Calculated properties

r2SCAN+rVV10 predicts that SnCdCl$_{4}$ in No. 10 has a normalized first moment of the occupied Cl 3p projected density of states about the VBM of -2.70 eV. r2SCAN+U gives CaFeVP$_{4}$O$_{14}$ in No. 1 an electric field gradient V$_{zz}$ at Ca of -4.21 ×10²¹ V/m², a (V$_{xx}$ − V$_{yy}$)/V$_{zz}$ at the Ca site of 0.81, a modulus of the calcium nuclear quadrupole coupling e²Qq/h of 4.15 MHz, a maximum calcium nuclear quadrupole resonance (NQR) frequency of 0.828 MHz, an electric field gradient V$_{zz}$ at Fe of -3.84 ×10²¹ V/m² and a (V$_{xx}$ − V$_{yy}$)/V$_{zz}$ at the Fe site of 0.28.